DFT results

[r²SCAN] Ta6Ru6AsTe23 (space group Cm, no. 8): mass per unit volume = 7.97 g cm⁻³, energy relative to competing phases = 19 meV atom⁻¹, cohesive energy = 4.30 eV/atom, electronic DOS g(E_F) = 0.19 per eV per atom
[r²SCAN] Ba2LaCeTi2N6 (space group P21) (remark: the magnetic order is undecided): net magnetic moment μ = 0.08 μB/atom
[vdW-DF-cx] K2Sr8Te9 (space group P2/m): net magnetic moment μ = 0.00 μB/atom
[GGA-PBEsol] Bi2Mg4O9 (space group P-3c1, no. 165): Wulff-shape surface energy Σγ_hkl A_hkl/ΣA_hkl = 1.28 J m⁻², Wulff area fraction of the main facet family = 35 %, flatness of the crystal's equilibrium form = 1.07, elongation of the equilibrium crystal shape = 1, sphericity Ψ of the equilibrium particle shape = 0.95, 5 nm particle formation energy = -1.795 eV/atom
[r²SCAN] NbV4O4 (space group C2/m, no. 12): largest atomic magnetic moment = 1.69 μB, net magnetization = 0.00 T, absolute value of the spin polarization at E_F = 0.00 %
[PBEsol, at the ground state's structure] Sr3LuInO6 (space group R-3c, no. 167): Ce(III) 5d level depth below E_C (est.) = -0.07 eV
[HSE] Bi2Se2S (space group Pnma, no. 62): theoretical E_g^dir = 1.56 eV
[r2SCAN+rVV10] Mg8Hg3ReTe12 (space group P1, no. 1): theoretical band gap = 1.10 eV